- AuBi4 in Ccce, on the lattice of AuSn4: GGA-PBE density of states within about 0.2 eV of the Fermi energy 0.486 states/eV per atom